First-principles data

Nb3Al (Pm-3n), antisite disorder, long-range order parameter 0.75, where 1 is ordered and 0 random by PBEsol -> typical Al–Al nearest-neighbor distance 2.92 Å, typical distance d(Al–Nb) to the closest Nb atom 2.85 Å, typical Nb–Nb nearest-neighbor distance 2.57 Å
Ni3Al (#221), chemical (antisite) disorder, LRO parameter η = 0.74 (η = 1 perfectly ordered, η = 0 random), spins initialized parallel by PBEsol -> typical Al–Al nearest-neighbor distance 2.65 Å, typical distance d(Al–Ni) to the closest Ni atom 2.42 Å, typical Ni–Ni nearest-neighbor distance 2.45 Å